Compound, Symmetry, Case, Method, Calculated band-gap energy (incl. SOC) [eV], Calculated bowing constant of the band gap [eV]
In6W0.5Te0.5O12, R-3, statistically disordered mixed crystal, HSE, 3.23, 0.26
(Ag0.125Cu0.875)2CdGeS4, Pmn2_1, statistically disordered mixed crystal, HSE, 1.64, 0.37